First-principles data

ordered IrGe0.5Si0.5 (P21/m) | DFT (r2SCAN) | ΔEf: -0.53 eV atom⁻¹
Mg2ScCa (P4/mmm) | DFT (r2SCAN) | ΔEf: -0.04 eV atom⁻¹
Ga2Pt2PdAc (P-3m1) | DFT (r2SCAN) | ΔEf: -0.99 eV atom⁻¹
AgYS2 (P-421m) | DFT (r2SCAN) | ΔEf: -1.56 eV atom⁻¹